Relaxed structures from a DFT study of MoF5 adsorbed on Si-terminated Mo3Si(110) precovered with 3.0 N(CH3)2 per nm²

They can include metastable forms and reference structures, such as a clean host or a free molecule. Learned potentials proposed many of the starting structures, and made any amorphous part.

A slab (C8F5H24Mo49N4Si24, net moment 0.7 μB), relaxed in rev-vdW-DF2 with the first 32 atoms held:
114
Lattice="11.9807 0 0 -3.9936 11.2955 0 0 0 25" pbc="T T F"
Si 5.99 0 6
Si 9.984 1.412 6
Si 1.997 2.824 6
Si 5.99 4.236 6
Si -1.997 5.648 6
Si 1.997 7.06 6
Si 5.99 8.472 6
Si -1.997 9.884 6
Mo 0.499 0.706 6.865
Mo 3.494 0.706 6.865
Mo -0.499 3.53 6.865
Mo 8.486 3.53 6.865
Mo 4.493 6.354 6.865
Mo 7.488 6.354 6.865
Mo 0.499 9.178 6.865
Mo 3.494 9.178 6.865
Mo 7.987 0.706 7.729
Mo 5.99 2.118 7.729
Mo 3.994 3.53 7.729
Mo 1.997 4.942 7.729
Mo 0 6.354 7.729
Mo -1.997 7.766 7.729
Mo 7.987 9.178 7.729
Mo 5.99 10.589 7.729
Mo 1.498 2.118 8.594
Mo 10.483 2.118 8.594
Mo 6.489 4.942 8.594
Mo 9.485 4.942 8.594
Mo 2.496 7.766 8.594
Mo 5.491 7.766 8.594
Mo -1.498 10.589 8.594
Mo 1.498 10.589 8.594
Si -0.002 0.011 9.428
Si 4.001 1.395 9.42
Si -0.006 4.228 9.432
Si 3.998 5.664 9.441
Si 7.99 7.06 9.427
Si 7.99 2.823 9.453
Si -0.004 8.466 9.473
Si 3.994 9.88 9.452
Mo 9.427 0.627 10.334
Mo 6.577 0.767 10.312
Mo 5.445 3.46 10.315
Mo 2.541 3.637 10.271
Mo 1.453 6.303 10.345
Mo -2.519 9.103 10.334
Mo 6.53 9.276 10.274
Mo -1.45 6.402 10.352
Mo 2.005 0.695 11.104
Mo 0.001 2.095 11.142
Mo 7.999 4.937 11.143
Mo 5.995 6.356 11.108
Mo 9.965 3.495 11.164
Mo 3.998 7.766 11.174
Mo 2.014 9.202 11.16
Mo -0.002 10.572 11.189
Mo 4.393 2.003 11.945
Mo 0.414 4.822 12.003
Mo 8.462 7.634 12.008
Mo 3.545 5.052 12.132
Mo 7.617 10.695 12.081
Mo 7.586 2.222 12.215
Mo -0.457 7.821 12.169
Mo 4.405 10.492 12.254
Si 2.052 2.922 12.62
Si 6.125 8.536 12.612
Si 6.002 0.125 12.712
Si 10.017 1.309 12.745
Si 5.946 4.274 12.697
Si 1.998 7.021 12.761
Si -2.028 9.794 12.8
Si 9.994 5.596 12.871
N 4.847 4.665 14.123
N 0.884 7.482 14.149
H 1.683 1.1 14.225
H 1.264 9.54 14.224
N -3.116 10.435 14.154
H 5.328 6.727 14.301
Mo 7.969 0.744 14.391
F 7.529 2.733 14.417
H 4.478 2.598 14.504
N 9.644 5.198 14.542
F 4.394 10.054 14.452
F 5.926 0.228 14.56
F 10.009 1.329 14.565
H 0.533 5.437 14.595
H 7.91 6.387 14.555
H -0.898 3.669 14.716
H 8.183 8.491 14.654
C 1.25 0.355 14.901
C 5 5.891 14.93
C 1.107 8.717 14.914
C 4.51 3.559 15.043
C 0.583 6.411 15.105
C 8.37 9.456 15.139
C 8.512 5.767 15.239
C 10.324 4.184 15.324
H 0.356 0.784 15.381
H 4.026 6.154 15.375
H 3.518 3.735 15.492
H 0.216 8.935 15.527
H 7.861 4.958 15.622
H -0.386 6.604 15.587
H 1.988 8.631 15.575
H 7.421 9.812 15.575
H 1.995 0.113 15.681
H 9.605 3.432 15.685
H 5.727 5.737 15.746
H 5.273 3.477 15.835
H 1.373 6.355 15.878
H -2.869 9.313 15.947
H 8.821 6.395 16.1
H -1.156 4.62 16.211
F 7.964 0.792 16.322

A slab (C8F5H24Mo49N4Si24), relaxed in rev-vdW-DF2 with the first 32 atoms held:
114
Lattice="11.9807 0 0 -3.9936 11.2955 0 0 0 25" pbc="T T F"
Si 5.99 0 6
Si 9.984 1.412 6
Si 1.997 2.824 6
Si 5.99 4.236 6
Si -1.997 5.648 6
Si 1.997 7.06 6
Si 5.99 8.472 6
Si -1.997 9.884 6
Mo 0.499 0.706 6.865
Mo 3.494 0.706 6.865
Mo -0.499 3.53 6.865
Mo 8.486 3.53 6.865
Mo 4.493 6.354 6.865
Mo 7.488 6.354 6.865
Mo 0.499 9.178 6.865
Mo 3.494 9.178 6.865
Mo 7.987 0.706 7.729
Mo 5.99 2.118 7.729
Mo 3.994 3.53 7.729
Mo 1.997 4.942 7.729
Mo 0 6.354 7.729
Mo -1.997 7.766 7.729
Mo 7.987 9.178 7.729
Mo 5.99 10.589 7.729
Mo 1.498 2.118 8.594
Mo 10.483 2.118 8.594
Mo 6.489 4.942 8.594
Mo 9.485 4.942 8.594
Mo 2.496 7.766 8.594
Mo 5.491 7.766 8.594
Mo -1.498 10.589 8.594
Mo 1.498 10.589 8.594
Si 0.004 0 9.431
Si 3.992 1.405 9.427
Si 0 4.23 9.433
Si 7.983 7.058 9.443
Si 3.994 9.866 9.441
Si 7.979 2.829 9.451
Si 3.979 5.647 9.454
Si 0.027 8.495 9.46
Mo 9.421 0.644 10.321
Mo 6.543 0.781 10.294
Mo 5.44 3.47 10.336
Mo 2.524 3.602 10.323
Mo 1.433 6.313 10.326
Mo -1.468 6.436 10.254
Mo -2.496 9.091 10.31
Mo 6.564 9.237 10.336
Mo 2.001 0.723 11.142
Mo -0.013 2.11 11.133
Mo 9.988 3.526 11.11
Mo 5.986 6.346 11.124
Mo 7.963 4.939 11.158
Mo 4.002 7.745 11.174
Mo 2.013 9.182 11.222
Mo 0.018 10.591 11.198
Mo 4.416 2 11.993
Mo 0.44 4.909 12.048
Mo 4.48 10.474 12.009
Mo 7.558 10.733 12.018
Mo 7.508 2.199 12.147
Mo 3.531 4.995 12.124
Mo 8.47 7.724 12.117
Mo -0.452 7.814 12.184
Si -1.979 5.681 12.611
Si 6.072 0.079 12.726
Si -2.036 9.915 12.729
Si 9.934 1.412 12.753
Si 2.022 2.844 12.793
Si 5.944 4.214 12.768
Si 2.033 6.991 12.789
Si 6.067 8.462 12.764
Mo 0.563 9.261 13.945
N 4.725 4.563 14.149
N 7.328 8.086 14.13
N 8.803 1.89 14.158
H 9.219 3.967 14.289
H 7.168 5.979 14.347
F -0.565 7.606 14.315
F -1.387 10.215 14.345
H 0.688 4.767 14.401
H 4.836 6.671 14.411
F 2.179 7.798 14.355
F 1.716 11.093 14.405
H 4.561 2.454 14.489
N 1.532 2.822 14.488
H 7.527 10.177 14.518
H 4.43 11.134 14.598
H -0.492 3.442 14.712
C 8.918 3.134 14.936
C 0.54 3.785 14.912
C 7.466 6.857 14.933
H 2.388 0.982 15.04
C 4.526 3.408 15.046
C 4.586 5.769 14.983
C 7.618 9.21 15.043
C 8.489 0.81 15.114
H 0.61 1.025 15.168
H 8.527 6.745 15.215
C 1.539 1.624 15.3
H 3.539 5.851 15.316
H 7.936 3.374 15.38
H 8.642 9.125 15.439
H 3.546 3.476 15.536
H 7.522 1.001 15.604
H 9.649 3.024 15.757
H 5.33 3.381 15.806
H 9.28 0.745 15.884
H 5.222 5.701 15.882
H 6.867 6.921 15.856
H 6.897 9.209 15.882
F 0.581 9.318 15.854
H 0.632 3.999 15.995
H 1.613 1.891 16.37

A slab (C8F5H24Mo49N4Si24, net moment 1.6 μB), relaxed in rev-vdW-DF2 with the first 32 atoms held:
114
Lattice="11.9807 0 0 -3.9936 11.2955 0 0 0 25" pbc="T T F"
Si 5.99 0 6
Si 9.984 1.412 6
Si 1.997 2.824 6
Si 5.99 4.236 6
Si -1.997 5.648 6
Si 1.997 7.06 6
Si 5.99 8.472 6
Si -1.997 9.884 6
Mo 0.499 0.706 6.865
Mo 3.494 0.706 6.865
Mo -0.499 3.53 6.865
Mo 8.486 3.53 6.865
Mo 4.493 6.354 6.865
Mo 7.488 6.354 6.865
Mo 0.499 9.178 6.865
Mo 3.494 9.178 6.865
Mo 7.987 0.706 7.729
Mo 5.99 2.118 7.729
Mo 3.994 3.53 7.729
Mo 1.997 4.942 7.729
Mo 0 6.354 7.729
Mo -1.997 7.766 7.729
Mo 7.987 9.178 7.729
Mo 5.99 10.589 7.729
Mo 1.498 2.118 8.594
Mo 10.483 2.118 8.594
Mo 6.489 4.942 8.594
Mo 9.485 4.942 8.594
Mo 2.496 7.766 8.594
Mo 5.491 7.766 8.594
Mo -1.498 10.589 8.594
Mo 1.498 10.589 8.594
Si 0 0.004 9.449
Si 3.999 1.407 9.433
Si 7.988 2.828 9.447
Si 0.006 4.231 9.436
Si 3.994 5.652 9.449
Si 7.992 7.054 9.432
Si 0.001 8.475 9.447
Si 4.001 9.88 9.434
Mo 6.553 0.792 10.299
Mo 2.558 3.616 10.298
Mo -1.435 6.439 10.299
Mo 6.552 9.265 10.303
Mo 9.445 0.638 10.357
Mo 5.449 3.459 10.351
Mo 1.457 6.283 10.353
Mo -2.538 9.107 10.351
Mo 1.999 0.695 11.124
Mo 9.988 3.518 11.125
Mo 5.993 6.342 11.123
Mo 2.001 9.167 11.12
Mo 0.003 2.103 11.163
Mo 7.99 4.924 11.159
Mo 3.996 7.749 11.162
Mo 0.004 10.575 11.159
Mo 4.428 1.983 12.027
Mo 0.438 4.811 12.034
Mo 8.419 7.627 12.024
Mo 4.429 10.456 12.029
Mo 7.583 2.233 12.158
Mo 3.583 5.055 12.165
Mo -0.402 7.888 12.157
Mo 7.579 10.706 12.165
Si 6.072 0.081 12.648
Si 2.081 2.903 12.648
Si -1.916 5.729 12.65
Si 6.071 8.55 12.653
Si 9.98 1.373 12.792
Si 5.985 4.186 12.773
Si 1.991 7.01 12.781
Si -1.998 9.828 12.77
N 8.809 1.88 14.147
N 0.85 7.55 14.144
N -3.132 10.325 14.147
N 4.852 4.687 14.152
H 1.428 1.068 14.277
H 9.408 3.912 14.29
H 5.413 6.729 14.29
H 1.481 9.572 14.272
H 4.356 2.653 14.581
H 0.351 5.523 14.588
H 8.372 8.289 14.583
H 4.395 11.13 14.599
C 1.147 0.241 14.939
C 9.028 3.112 14.935
C 5.129 5.9 14.947
C 1.145 8.762 14.93
C 8.431 0.815 15.102
C 4.475 3.618 15.102
C 0.446 6.495 15.096
C 8.466 9.261 15.095
H 8.068 3.436 15.373
H 0.247 0.525 15.506
H 7.431 1.024 15.517
F 0.346 3.303 15.486
H 4.224 6.178 15.512
H -0.534 6.744 15.538
H 0.233 9.091 15.457
H 3.526 3.873 15.597
H 7.494 9.502 15.556
H 1.97 0.055 15.654
H 9.746 2.921 15.748
H 5.948 5.715 15.667
H 1.93 8.557 15.68
H 9.168 0.765 15.921
H 5.26 3.501 15.871
H 1.196 6.386 15.898
H -2.751 9.165 15.888
F 1.993 4.48 17.237
F 11.186 1.768 17.328
Mo 0.601 3.125 17.329
F 1.843 1.877 17.899
F -0.401 4.194 18.452

A slab (C8H24Mo48N4Si24), relaxed in rev-vdW-DF2 with the first 32 atoms held:
108
Lattice="11.9807 0 0 -3.9936 11.2955 0 0 0 25" pbc="T T F"
Si 5.99 0 6
Si 9.984 1.412 6
Si 1.997 2.824 6
Si 5.99 4.236 6
Si -1.997 5.648 6
Si 1.997 7.06 6
Si 5.99 8.472 6
Si -1.997 9.884 6
Mo 0.499 0.706 6.865
Mo 3.494 0.706 6.865
Mo -0.499 3.53 6.865
Mo 8.486 3.53 6.865
Mo 4.493 6.354 6.865
Mo 7.488 6.354 6.865
Mo 0.499 9.178 6.865
Mo 3.494 9.178 6.865
Mo 7.987 0.706 7.729
Mo 5.99 2.118 7.729
Mo 3.994 3.53 7.729
Mo 1.997 4.942 7.729
Mo 0 6.354 7.729
Mo -1.997 7.766 7.729
Mo 7.987 9.178 7.729
Mo 5.99 10.589 7.729
Mo 1.498 2.118 8.594
Mo 10.483 2.118 8.594
Mo 6.489 4.942 8.594
Mo 9.485 4.942 8.594
Mo 2.496 7.766 8.594
Mo 5.491 7.766 8.594
Mo -1.498 10.589 8.594
Mo 1.498 10.589 8.594
Si 0.001 0.001 9.437
Si 3.999 1.404 9.429
Si 7.994 2.834 9.43
Si -0.001 4.226 9.431
Si 3.999 5.66 9.447
Si 7.984 7.053 9.433
Si 3.996 9.871 9.434
Si -0.011 8.465 9.475
Mo 9.441 0.61 10.328
Mo 6.563 0.793 10.304
Mo 5.43 3.466 10.337
Mo 2.557 3.622 10.286
Mo 1.455 6.298 10.336
Mo -1.454 6.405 10.343
Mo -2.534 9.109 10.342
Mo 6.544 9.271 10.308
Mo 2 0.696 11.119
Mo -0.003 2.096 11.139
Mo 9.961 3.506 11.137
Mo 5.993 6.35 11.127
Mo 2.01 9.19 11.128
Mo 7.982 4.914 11.153
Mo 3.999 7.769 11.167
Mo 0.003 10.581 11.173
Mo 4.418 2.007 12.015
Mo 0.418 4.832 11.993
Mo 8.447 7.628 12.011
Mo 7.524 2.192 12.119
Mo 3.559 5.059 12.15
Mo 4.463 10.516 12.115
Mo 7.606 10.714 12.149
Mo -0.464 7.822 12.172
Si 2.044 2.919 12.63
Si 6.061 0.08 12.66
Si 9.938 1.338 12.702
Si 6.082 8.551 12.653
Si 5.958 4.213 12.761
Si 1.991 7.029 12.758
Si -1.998 9.812 12.782
Si -1.961 5.633 12.857
N 4.793 4.705 14.149
H 1.554 1.092 14.243
N 0.915 7.554 14.169
H 1.404 9.613 14.241
N -3.122 10.385 14.156
H 5.347 6.747 14.286
N 9.684 5.136 14.527
H 4.354 2.664 14.578
H -0.725 3.732 14.608
H 0.539 5.523 14.64
H 8.305 8.389 14.618
H 7.949 6.314 14.664
C 1.186 0.31 14.917
C 4.984 5.938 14.931
C 1.179 8.787 14.924
H 9.66 3.075 15.043
C 4.409 3.639 15.089
C 10.312 3.977 15.12
H 7.712 4.603 15.095
C 0.592 6.5 15.142
C 8.434 9.358 15.121
C 8.427 5.456 15.161
H 0.277 0.677 15.422
H 4.018 6.247 15.368
H 3.415 3.852 15.518
H 0.285 9.053 15.515
H -0.383 6.7 15.614
H 2.033 8.654 15.615
H 7.47 9.641 15.575
H 1.96 0.104 15.681
H 5.703 5.775 15.755
H 5.152 3.562 15.905
H 1.376 6.446 15.923
H -2.788 9.241 15.918
H -1.457 4.149 16.194
H 8.568 5.697 16.233
